Calculated properties

Within r2SCAN+rVV10 with HSE06 band edges, the cubic calcium oxide (100)/orthorhombic ScAlN2(010) [wurtzite (10-10)] interface is found to have a valence band step from ScAlN2 to CaO of -1.39 eV and a conduction band step from ScAlN2 to CaO of -0.292 eV.
Within r2SCAN+rVV10, hexagonal tantalum disulfide (0001)/trigonal magnesium iodide (0001) (remark: this method failed a lab check: work of separation) is found to have a work of separation of 0.247 J/m^2.